Calculated properties

crystal & system & method & remark & parent bulk phase energy with the monoclinic (P21/c) bulk set to zero [meV per cation] \\
\hline
isolated HfO2(011) slab of 5 cation layers cleaved from the bulk polar orthorhombic Pmn21 phase & indexed on a 3.4 × 5.1 × 3.8 Å cell, with 2 × (O replaced by 2 F) on each face per 43 Å² cell, faces named by its polarization as cut & r2SCAN+rVV10 & not checked against measurements & 109.9 \\